Relaxed structures from a DFT study of Ta(NMe2)5 adsorbed on fluorinated bixbyite In2O3(111), with 3.4 bridging F per nm²

They can include metastable forms and reference structures, such as a clean host or a free molecule. Learned potentials proposed many of the starting structures, and made any amorphous part.

A slab (C10F12H30In48N5O66Ta), relaxed in r2SCAN+rVV10 with the first 43 atoms held:
172
Lattice="14.3236 0 0 -7.1618 12.4046 0 0 0 33" pbc="T T F"
F 4.151 0.143 5.001
F 12.12 3.526 5
F 5.206 8.733 5
F -0.077 6.39 5.285
F 1.662 9.144 5.285
F -1.592 9.274 5.285
O 3.451 6.006 5.653
O -3.689 6.41 5.653
O 0.231 12.391 5.653
O 8.844 3.03 5.839
O 5.36 3.228 5.839
O 7.274 6.145 5.839
O 10.521 0.148 5.889
O 2.026 3.216 5.889
O 8.93 9.039 5.889
In -1.907 5.341 6.19
In 3.485 8.084 6.189
In -1.586 11.382 6.19
In 3.672 1.929 6.34
In 7.034 1.99 6.258
In 10.812 2.217 6.339
In 9.079 5.097 6.258
In 5.365 5.315 6.258
In 6.994 8.256 6.339
In -0.003 8.269 6.433
In 1.715 5.209 6.535
In -3.512 8.311 6.535
In 1.789 11.287 6.535
In 0.351 2.24 6.654
In -5.401 10.977 6.654
In 5.042 11.591 6.654
O 1.878 0.639 6.799
O 12.827 1.309 6.797
O 6.772 10.455 6.797
O -0.246 4.362 7.107
O 3.502 10.012 7.106
O -3.265 10.432 7.107
O 5.278 0.785 7.202
O 11.001 4.179 7.202
O 5.2 7.438 7.201
O -1.668 7.31 7.318
O 1.661 7.307 7.317
O -0.001 10.191 7.318
O 7.291 2.255 8.335
O 5.415 4.934 8.333
O 8.704 5.202 8.319
O 10.545 1.85 8.535
O 7.451 8.211 8.525
O 3.475 2.35 8.569
O 1.932 4.866 8.737
O -3.901 8.277 8.703
O 1.963 11.663 8.699
O 0.298 2.031 8.844
O -5.565 11.133 8.832
O 5.264 11.646 8.822
In 12.539 1.351 9.129
In 6.877 10.174 9.129
In 2.054 0.866 9.158
In 5.401 1.304 9.206
In 10.491 4.044 9.203
In 5.576 7.057 9.193
In -3.577 10.308 9.294
In 3.573 10.341 9.291
In 7.142 4.145 9.352
In 0.01 4.151 9.376
In 8.904 6.977 9.447
In 8.744 1.214 9.461
In 1.753 6.915 9.488
In -2.038 7.365 9.491
In 0.27 10.502 9.46
In 3.795 4.218 9.553
O 1.903 9.035 9.738
O -1.598 9.521 9.776
O -1.915 3.385 9.918
O -0.306 6.217 9.87
O 5.18 9.033 9.92
O -3.263 12.348 9.895
O 6.857 0.07 10.123
O 10.811 5.93 10.092
O 3.79 6.403 10.11
O 5.554 3.081 10.385
O 8.872 3.334 10.379
O 6.996 6.031 10.378
O 12.616 0.93 11.258
O 1.659 0.951 11.315
O 7.175 10.455 11.269
O 9.106 0.858 11.466
O 9.019 7.477 11.456
O -3.884 10.187 11.501
O 3.622 10.678 11.476
O 0.276 3.916 11.663
O 3.27 4.145 11.655
O 1.564 6.988 11.705
O -1.891 7.616 11.818
O 0.394 10.237 11.757
In 2.118 9.099 11.916
In -1.741 9.663 11.952
In -3.637 12.284 12.039
In -1.726 3.037 12.061
In 5.379 9.426 12.079
In 7.138 12.37 12.106
In -0.306 6.063 12.216
In 7.319 0.009 12.308
In 3.59 6.168 12.266
In 10.632 6.329 12.277
In 10.826 0.175 12.419
In 8.744 9.29 12.447
In 8.969 2.955 12.456
In 5.269 3.186 12.457
In 7.304 6.296 12.452
In 1.904 2.828 12.576
O -2.118 5.005 12.652
O 3.814 8.209 12.771
O -1.759 11.572 12.769
O 3.778 1.75 12.86
O 7.061 2.12 12.895
O 8.954 5.044 12.894
O 5.496 5.264 12.902
O 10.89 2.227 13.034
O 6.92 8.312 13.016
F -0.081 1.734 13.311
F -5.58 11.376 13.327
F 5.49 11.462 13.303
F 1.949 11.889 13.635
F -4.184 8.128 13.665
H 0.135 8.609 13.697
F 2.38 5.602 14.062
H 1.691 7.829 14.138
N -0.025 6.62 14.449
H -1.856 7.714 14.427
C 0.642 7.93 14.406
H -0.655 3.513 14.465
H 4.008 4.213 14.638
H 4.058 2.451 14.925
N 2.096 3.26 14.892
H -2.011 6.039 14.939
H 2.113 1.141 14.989
H -2.217 4.096 15.045
C -1.366 6.91 14.989
C 3.555 3.384 15.183
H 3.967 6.725 15.319
C -1.262 3.664 15.36
H 0.591 8.432 15.377
C 1.691 1.989 15.539
H 0.612 1.878 15.557
H 3.315 8.328 15.659
H -1.462 2.669 15.781
Ta 1.262 5.102 15.761
H -1.301 7.247 16.032
C 3.45 7.319 16.07
H 3.707 3.561 16.252
N -0.542 4.49 16.307
N 2.181 6.727 16.443
H 2.078 1.946 16.558
H 4.106 7.41 16.947
H -2.231 5.38 17.19
H 1.493 8.479 17.375
C -1.351 4.788 17.468
N 1.778 4.361 17.61
C 1.597 7.407 17.581
H 0.294 2.867 17.823
H 0.6 7.019 17.808
H -1.715 3.866 17.94
H 3.548 5.494 17.862
H -0.777 5.342 18.21
C 1.107 3.321 18.379
C 2.962 4.735 18.371
H 3.61 3.861 18.529
H 2.214 7.302 18.483
H 1.812 2.528 18.662
H 0.707 3.727 19.32
H 2.694 5.104 19.372

A slab (C10F12H30In48N5O66Ta), relaxed in r2SCAN+rVV10 with the first 43 atoms held:
172
Lattice="14.3236 0 0 -7.1618 12.4046 0 0 0 33" pbc="T T F"
F 4.151 0.143 5.001
F 12.12 3.526 5
F 5.206 8.733 5
F -0.077 6.39 5.285
F 1.662 9.144 5.285
F -1.592 9.274 5.285
O 3.451 6.006 5.653
O -3.689 6.41 5.653
O 0.231 12.391 5.653
O 8.844 3.03 5.839
O 5.36 3.228 5.839
O 7.274 6.145 5.839
O 10.521 0.148 5.889
O 2.026 3.216 5.889
O 8.93 9.039 5.889
In -1.907 5.341 6.19
In 3.485 8.084 6.189
In -1.586 11.382 6.19
In 3.672 1.929 6.34
In 7.034 1.99 6.258
In 10.812 2.217 6.339
In 9.079 5.097 6.258
In 5.365 5.315 6.258
In 6.994 8.256 6.339
In -0.003 8.269 6.433
In 1.715 5.209 6.535
In -3.512 8.311 6.535
In 1.789 11.287 6.535
In 0.351 2.24 6.654
In -5.401 10.977 6.654
In 5.042 11.591 6.654
O 1.878 0.639 6.799
O 12.827 1.309 6.797
O 6.772 10.455 6.797
O -0.246 4.362 7.107
O 3.502 10.012 7.106
O -3.265 10.432 7.107
O 5.278 0.785 7.202
O 11.001 4.179 7.202
O 5.2 7.438 7.201
O -1.668 7.31 7.318
O 1.661 7.307 7.317
O -0.001 10.191 7.318
O 7.302 2.268 8.311
O 5.474 4.967 8.337
O 8.735 5.259 8.34
O 10.556 1.838 8.513
O 3.485 2.358 8.532
O 7.465 8.215 8.572
O 1.948 4.877 8.702
O -3.917 8.291 8.74
O 1.958 11.63 8.702
O 0.292 2.017 8.826
O -5.554 11.13 8.837
O 5.253 11.652 8.827
In 2.06 0.867 9.126
In 12.531 1.358 9.126
In 6.872 10.189 9.126
In 5.429 1.312 9.195
In 10.493 4.072 9.205
In 5.589 7.076 9.205
In 0.005 4.138 9.291
In -3.555 10.329 9.346
In 3.557 10.339 9.3
In 8.756 1.197 9.42
In 7.187 4.157 9.354
In 3.839 4.23 9.459
In 1.79 6.92 9.46
In -2.083 7.405 9.521
In 0.234 10.475 9.488
In 8.929 7.002 9.587
O -0.303 6.246 9.755
O 1.883 9.023 9.78
O -1.928 3.401 9.915
O 5.164 9.044 9.916
O -1.62 9.532 9.879
O -3.261 12.391 9.884
O 6.893 0.066 10.079
O 3.784 6.429 10.121
O 10.8 5.921 10.193
O 8.886 3.279 10.32
O 5.619 3.067 10.376
O 7.047 6.077 10.397
O 1.663 0.981 11.28
O 12.627 0.965 11.269
O 7.109 10.518 11.261
O 9.134 0.829 11.434
O 0.284 3.919 11.466
O 3.357 4.088 11.467
O 3.607 10.662 11.509
O -3.915 10.268 11.564
O 9.119 7.528 11.688
O 1.5 6.948 11.775
O -1.927 7.559 11.788
O 0.379 10.216 11.832
In -0.346 6.015 11.921
In 2.089 9.078 11.954
In -3.643 12.402 12.021
In 14.289 0.042 12.128
In -1.695 3.034 12.071
In 5.314 9.408 12.072
In -1.771 9.64 12.205
In 7.336 0.015 12.263
In 3.508 6.058 12.307
In 10.834 0.179 12.445
In 1.904 2.939 12.418
In 8.952 2.89 12.393
In 8.641 9.432 12.403
In 5.251 3.173 12.452
In 7.283 6.297 12.47
In 10.685 6.252 12.465
O -1.762 11.725 12.616
O 8.919 4.953 12.711
O -1.936 4.984 12.776
O 3.759 8.132 12.768
O 7.046 2.102 12.874
O 5.471 5.25 12.895
O 3.658 1.862 13.019
O 10.891 2.249 13.008
O 6.867 8.334 12.982
F 0.027 1.921 13.31
F 5.464 11.542 13.326
F -5.769 11.467 13.366
F 2.16 4.764 13.638
H 0.162 7.943 13.724
F 1.962 11.957 13.66
F -4.436 9.201 14.202
H -1.258 6.999 14.251
H -2.976 11.362 14.343
C -0.656 7.885 14.462
N -1.475 9.108 14.459
H 0.367 10.192 14.461
H 8.63 5.672 14.637
H 8.445 7.453 14.725
N -3.863 6.723 14.829
H 10.524 4.604 14.994
C -0.578 10.147 15.017
H -1.032 11.131 14.974
C 9.004 6.591 15.093
H -4.345 12.203 15.113
H -2.244 5.374 15.174
C -3.363 11.748 15.281
C 11.025 5.486 15.412
H -0.166 7.747 15.429
H 4.482 0.139 15.604
Ta -3.285 8.743 15.866
H 8.273 9.719 16.064
H -0.331 9.915 16.06
H 8.815 6.513 16.166
N -3.452 10.695 16.277
H 10.881 5.46 16.5
H -1.316 6.215 16.622
H 7.481 8.313 16.792
C 8.252 9.078 16.946
N -4.769 8.465 17.183
N -1.975 8.13 17.252
H -4.907 11.826 17.302
C -1.246 6.888 17.465
C -3.97 11.291 17.5
H -0.185 7.095 17.652
H 7.947 9.682 17.809
H -3.255 12.029 17.887
H -2.097 9.992 18.259
H -4.147 10.543 18.268
H -1.631 6.366 18.353
H 8.728 6.925 18.363
C 9.52 7.685 18.401
C -1.683 9 18.391
H -0.598 9.101 18.514
H -3.854 7.181 18.564
H 9.301 8.323 19.27
H -2.077 8.57 19.323

A slab (C10F12H30In48N5O66Ta), relaxed in r2SCAN+rVV10 with the first 43 atoms held:
172
Lattice="14.3236 0 0 -7.1618 12.4046 0 0 0 33" pbc="T T F"
F 4.151 0.143 5.001
F 12.12 3.526 5
F 5.206 8.733 5
F -0.077 6.39 5.285
F 1.662 9.144 5.285
F -1.592 9.274 5.285
O 3.451 6.006 5.653
O -3.689 6.41 5.653
O 0.231 12.391 5.653
O 8.844 3.03 5.839
O 5.36 3.228 5.839
O 7.274 6.145 5.839
O 10.521 0.148 5.889
O 2.026 3.216 5.889
O 8.93 9.039 5.889
In -1.907 5.341 6.19
In 3.485 8.084 6.189
In -1.586 11.382 6.19
In 3.672 1.929 6.34
In 7.034 1.99 6.258
In 10.812 2.217 6.339
In 9.079 5.097 6.258
In 5.365 5.315 6.258
In 6.994 8.256 6.339
In -0.003 8.269 6.433
In 1.715 5.209 6.535
In -3.512 8.311 6.535
In 1.789 11.287 6.535
In 0.351 2.24 6.654
In -5.401 10.977 6.654
In 5.042 11.591 6.654
O 1.878 0.639 6.799
O 12.827 1.309 6.797
O 6.772 10.455 6.797
O -0.246 4.362 7.107
O 3.502 10.012 7.106
O -3.265 10.432 7.107
O 5.278 0.785 7.202
O 11.001 4.179 7.202
O 5.2 7.438 7.201
O -1.668 7.31 7.318
O 1.661 7.307 7.317
O -0.001 10.191 7.318
O 7.284 2.254 8.346
O 5.421 4.938 8.342
O 8.715 5.205 8.33
O 10.541 1.851 8.54
O 7.457 8.213 8.53
O 3.473 2.351 8.573
O 1.938 4.872 8.739
O -3.905 8.284 8.707
O 1.962 11.652 8.711
O 0.292 2.018 8.84
O -5.559 11.128 8.831
O 5.259 11.644 8.828
In 2.056 0.854 9.138
In 12.529 1.35 9.144
In 6.877 10.178 9.131
In 5.405 1.305 9.213
In 10.492 4.047 9.21
In 5.602 7.067 9.184
In 0 4.131 9.325
In -3.574 10.322 9.302
In 3.573 10.336 9.301
In 7.142 4.143 9.368
In 8.745 1.211 9.469
In 3.8 4.215 9.55
In 1.772 6.928 9.464
In 8.913 6.978 9.46
In -2.054 7.391 9.469
In 0.266 10.501 9.467
O -0.291 6.242 9.808
O 1.893 9.027 9.785
O -1.598 9.526 9.794
O -1.924 3.392 9.942
O 5.179 9.029 9.934
O -3.26 12.36 9.915
O 6.859 0.061 10.139
O 10.846 5.93 10.124
O 3.789 6.43 10.082
O 5.534 3.084 10.413
O 8.869 3.337 10.387
O 7.008 6.039 10.383
O 1.654 0.924 11.294
O 12.613 0.931 11.272
O 7.177 10.456 11.267
O 9.104 0.859 11.476
O 9.047 7.479 11.467
O -3.873 10.2 11.514
O 3.622 10.672 11.496
O 0.275 3.914 11.553
O 3.256 4.203 11.679
O 1.559 6.963 11.809
O -1.855 7.618 11.835
O 0.38 10.22 11.823
In -0.327 6.035 11.989
In 2.113 9.111 11.963
In -1.748 9.676 11.979
In -1.706 3.043 12.106
In 5.389 9.436 12.092
In -3.635 12.31 12.067
In 7.128 12.365 12.117
In 3.68 6.211 12.197
In 7.32 0.018 12.331
In -3.653 6.338 12.32
In 10.826 0.182 12.43
In 1.872 2.798 12.437
In 8.967 2.961 12.465
In 5.255 3.191 12.502
In 7.346 6.311 12.453
In 8.758 9.297 12.451
O -2.018 5.042 12.746
O 3.814 8.208 12.8
O -1.766 11.6 12.785
O 3.722 1.803 12.912
O 7.057 2.132 12.908
O 8.991 5.054 12.9
O 5.519 5.293 12.867
O 10.89 2.243 13.031
O 6.934 8.319 13.018
F -0.07 1.778 13.284
F -5.595 11.37 13.323
F 5.495 11.464 13.32
F 1.956 11.902 13.647
F -4.13 8.134 13.657
H 0.183 6.329 14.226
H 1.908 5.851 14.265
F 1.718 3.577 14.394
H 5.201 4.331 14.91
C 1.124 6.327 14.854
H 3.028 0.56 15.031
H 1.342 1.135 14.963
H 12.635 2.67 15.015
H -0.919 4.279 14.987
H 1.372 7.392 14.984
H 4.313 2.798 15.259
H 4.237 6.371 15.54
C 2.142 0.824 15.632
C -1.265 3.475 15.635
C 4.691 3.732 15.684
N 0.916 5.647 16.076
H -5.344 12.307 16.138
H -2.105 3.866 16.231
N 3.621 4.491 16.282
H -1.041 6.403 16.349
H 13.556 0.957 16.357
H 5.469 3.471 16.418
N -0.205 2.984 16.481
C 4.029 5.863 16.499
N 2.442 1.861 16.582
Ta 1.697 3.781 16.575
C -0.077 6.331 16.879
H 4.339 1.061 17.044
H 3.252 6.421 17.019
C -0.599 1.742 17.111
H 4.96 5.919 17.082
H 0.239 7.358 17.112
C 3.422 1.409 17.543
H 12.779 1.862 17.659
H 0.169 1.395 17.801
H -0.249 5.804 17.815
H 3.037 0.559 18.126
H 3.694 2.205 18.235
N 1.7 4.066 18.552
H 3.74 4.555 18.738
H -0.344 3.665 18.865
C 0.554 3.896 19.432
C 2.845 4.475 19.35
H 2.66 5.444 19.833
H 0.373 4.811 20.012
H 0.731 3.087 20.155
H 3.038 3.748 20.151

A slab (C10F12H30In48N5O66Ta), relaxed in r2SCAN+rVV10 with the first 43 atoms held:
172
Lattice="14.3236 0 0 -7.1618 12.4046 0 0 0 33" pbc="T T F"
F 4.151 0.143 5.001
F 12.12 3.526 5
F 5.206 8.733 5
F -0.077 6.39 5.285
F 1.662 9.144 5.285
F -1.592 9.274 5.285
O 3.451 6.006 5.653
O -3.689 6.41 5.653
O 0.231 12.391 5.653
O 8.844 3.03 5.839
O 5.36 3.228 5.839
O 7.274 6.145 5.839
O 10.521 0.148 5.889
O 2.026 3.216 5.889
O 8.93 9.039 5.889
In -1.907 5.341 6.19
In 3.485 8.084 6.189
In -1.586 11.382 6.19
In 3.672 1.929 6.34
In 7.034 1.99 6.258
In 10.812 2.217 6.339
In 9.079 5.097 6.258
In 5.365 5.315 6.258
In 6.994 8.256 6.339
In -0.003 8.269 6.433
In 1.715 5.209 6.535
In -3.512 8.311 6.535
In 1.789 11.287 6.535
In 0.351 2.24 6.654
In -5.401 10.977 6.654
In 5.042 11.591 6.654
O 1.878 0.639 6.799
O 12.827 1.309 6.797
O 6.772 10.455 6.797
O -0.246 4.362 7.107
O 3.502 10.012 7.106
O -3.265 10.432 7.107
O 5.278 0.785 7.202
O 11.001 4.179 7.202
O 5.2 7.438 7.201
O -1.668 7.31 7.318
O 1.661 7.307 7.317
O -0.001 10.191 7.318
O 7.284 2.254 8.349
O 5.423 4.939 8.345
O 8.716 5.206 8.334
O 10.541 1.853 8.543
O 7.456 8.21 8.534
O 3.474 2.351 8.574
O 1.939 4.872 8.742
O -3.906 8.283 8.71
O 1.961 11.651 8.715
O 0.291 2.018 8.842
O -5.559 11.128 8.834
O 5.259 11.643 8.831
In 2.056 0.853 9.133
In 12.529 1.35 9.142
In 6.876 10.178 9.13
In 5.408 1.304 9.211
In 10.491 4.049 9.209
In 5.601 7.066 9.184
In -0.001 4.131 9.318
In -3.575 10.322 9.301
In 3.573 10.335 9.302
In 7.142 4.143 9.37
In 8.746 1.21 9.471
In 3.801 4.215 9.548
In 1.774 6.929 9.461
In 8.912 6.978 9.466
In -2.056 7.391 9.465
In 0.265 10.501 9.466
O -0.291 6.244 9.803
O 1.891 9.025 9.793
O -1.599 9.525 9.799
O -1.925 3.395 9.944
O 5.178 9.028 9.938
O -3.258 12.361 9.916
O 6.86 0.06 10.145
O 10.85 5.929 10.134
O 3.788 6.428 10.089
O 5.531 3.082 10.417
O 8.869 3.339 10.392
O 7.003 6.036 10.392
O 1.658 0.927 11.292
O 12.616 0.936 11.275
O 7.179 10.453 11.27
O 9.105 0.863 11.482
O 9.047 7.476 11.475
O -3.875 10.203 11.518
O 3.622 10.671 11.504
O 0.274 3.915 11.555
O 3.259 4.199 11.686
O 1.553 6.956 11.824
O -1.855 7.618 11.845
O 0.378 10.221 11.833
In -0.332 6.036 11.973
In 2.111 9.109 11.968
In -1.75 9.679 11.982
In -1.711 3.047 12.101
In 5.388 9.434 12.093
In -3.633 12.316 12.061
In 7.13 12.364 12.11
In 3.685 6.208 12.201
In 7.321 0.018 12.333
In -3.65 6.337 12.326
In 10.828 0.183 12.433
In 1.868 2.8 12.43
In 8.966 2.961 12.469
In 5.252 3.188 12.502
In 7.346 6.307 12.46
In 8.757 9.296 12.452
O -2.004 5.044 12.768
O 3.812 8.204 12.807
O -1.77 11.605 12.793
O 3.708 1.806 12.943
O 7.054 2.131 12.917
O 8.995 5.053 12.911
O 5.517 5.285 12.889
O 10.894 2.246 13.038
O 6.933 8.317 13.025
F -0.054 1.775 13.291
F -5.596 11.379 13.335
F 5.5 11.47 13.326
F -4.131 8.138 13.668
F 1.958 11.91 13.659
H 1.8 5.881 14.221
H 0.114 6.468 14.311
F 1.668 3.6 14.416
C 1.086 6.4 14.859
H 2.986 0.551 15.023
H 1.32 1.182 14.953
H 5.337 4.285 15.022
H 1.424 7.44 14.988
H 12.765 2.528 15.091
H -0.957 4.202 15.078
H 4.371 2.789 15.257
C 2.111 0.853 15.62
H 4.458 6.334 15.618
C -1.232 3.367 15.721
C 4.749 3.695 15.739
N 0.919 5.716 16.1
H -5.394 12.358 16.151
H -2.111 3.666 16.312
N 3.657 4.489 16.261
H -1.02 6.483 16.447
N 2.471 1.891 16.541
H 5.449 3.382 16.53
Ta 1.722 3.902 16.543
C 4.112 5.843 16.541
H 13.739 0.921 16.596
N -0.142 2.982 16.593
C -0.037 6.416 16.937
H 3.31 6.44 16.975
H 4.258 0.918 17.055
H 0.297 7.444 17.14
H 4.964 5.846 17.236
C -0.47 1.762 17.295
C 3.401 1.414 17.532
H 12.896 1.863 17.825
H -0.169 5.907 17.889
H 0.307 1.505 18.014
H 2.923 0.662 18.178
H 3.768 2.226 18.156
N 1.748 4.099 18.539
H 3.814 4.468 18.723
H -0.318 3.846 18.867
C 2.924 4.399 19.342
C 0.602 3.979 19.428
H 2.794 5.348 19.88
H 0.722 3.126 20.111
H 3.085 3.621 20.101
H 0.509 4.878 20.053
